With ωB97M(2)//PBE0-D3(BJ), we obtain for the gas-phase reaction InMe2Cl + HF → InMe2F + HCl (remark: not checked against measurements) a reaction enthalpy change, ΔH_rxn (298 K) of 46.7 kJ/mol.
With r²SCAN+rVV10//rev-vdW-DF2, we obtain for a layer of F adatoms on the Si-terminated (10-11) surface of hexagonal MoSi2 (cell cross-section 1.07 nm^2) (remark: not checked against measurements; the surface itself rearranges) an adsorbate formation energy averaged over the layer, 3.7 nm⁻², with the chemical potential set by F2(g) of -4.21 eV, an adsorbate formation energy averaged over the layer, 7.5 nm⁻², with the chemical potential set by F2(g) of -4.23 eV and an adsorbate formation energy averaged over the layer, 11.2 nm⁻², with the chemical potential set by F2(g) of -4.23 eV.
Calculations on the reaction O-H* + SiH2I2 → O-SiHI2* + H2 (first ligand exchange) on OH-terminated α-cristobalite SiO2(101) with 4.9 OH nm⁻² as single silanols (slab area 1.63 nm² per cell) with HSE06-D3(BJ)//r²SCAN+rVV10 with a ωB97M-V cluster correction (remark: r2SCAN+rVV10 missed its lab check on barriers) yield a barrier height ΔE‡ referenced to the adsorbed reactant state of 1.64 eV, a TS energy relative to isolated reactants of 0.93 eV, a reverse activation barrier Ea,r with respect to the adsorbed products of 2.37 eV and an overall barrier for reaction and desorption, taken as the largest uphill energy difference from any earlier to any later state of 1.64 eV.
Calculations on a recoiling Si atom in Si in Fd-3m (primary knock-on atom with 4 bonds to Si, given 14.3 eV of kinetic energy along [-1 -0.48 0.9], 16° from head-on with a bonded neighbor, aimed 0.7 Å wide of the Si atom 2.3 Å ahead, one 144-atom simulation at 0 K) with r²SCAN molecular dynamics (remark: from the last frame, without relaxing) yield a number of surviving Si vacancies of 1, a number of displaced atoms remaining (interstitial, off-site or antisite) of 1, a N_repl (same-species replacements) of 0.00 and a final PKA displacement of 0.5 Å.
Calculations on ethylenediamine-promoted aqueous Si-Si hydrolysis in Si(SiH3)(OH)2-SiH3 (Si cluster model) (associative attack at 1 molar etchant, with 3 more water molecules included explicitly) with ωB97M-V/SMD//B3LYP-D4 (remark: this method missed its lab check) yield a G_rel of intermediate 3 (bond cleaved, new substituent on the central atom, 25 °C, zero at isolated reactants) of -3.0 kJ/mol, a ΔG(TS4) vs. separated reactants (H transfer, 25 °C) of 12.1 kJ/mol and a free energy of the product complex with respect to the isolated reactants at 25 °C of -109.7 kJ/mol.
Calculations on Sb on Al's site in alpha-Al2O3 in R-3c (charge +2, no free-carrier scattering, 1e20 defects/cm³, averaged over directions) with r²SCAN + T-matrix and Boltzmann transport (remark: this method missed its lab check on dopants that give free carriers) yield a lattice thermal conductivity at 300 K with defect scattering from the mass difference only of 30.1 W m⁻¹ K⁻¹.
With ωB97M-V/SMD//B3LYP-D4, we obtain for the aqueous cleavage of the Si-Si bond of SiH-Si across the dimer of a nine-atom cage cut from Si(100) and capped with H (a cluster model of silicon) by water (extra explicit H2O: 3, medium: pure water, mechanism: direct with no adduct) (remark: this method missed its lab check; the change with temperature is unreliable) a ΔG‡ at 80 °C (maximum rise in G from the reactants or any prior minimum) of 105.0 kJ/mol, a log₁₀(k_TST/s⁻¹) per bond (pure H₂O, 80 °C) of -2.7, a ΔG‡ at 160 °C (maximum rise in G from the reactants or any prior minimum) of 117.0 kJ/mol and a log₁₀(k_TST/s⁻¹) per bond (pure H₂O, 160 °C) of -1.2.
With r²SCAN ΔSCF on r²SCAN+rVV10 geometries, we obtain for a surface W atom (bonded to H and 10 W, and to Si of the adsorbate; level with the adsorbate-free surface's top heavy atom) beside reacted SiHMe3 (split into C3H9Si (on W) and H (on W)) on bare W(110) slab (adsorbate coverage of 0.88 per nm²) (remark: its lab check passed, but had no case like this; other products may be lower) a W 4f7/2 core-level binding energy relative to EF (calibrated against one experimental peak) of 31.12 eV, a ΔBE(W 4f7/2) vs. the substrate peak of -0.28 eV, an initial-state W 4f7/2 chemical shift referenced to the substrate signal of -0.18 eV and a final-state (screening) contribution to the W 4f7/2 binding energy shift from the substrate line of -0.10 eV.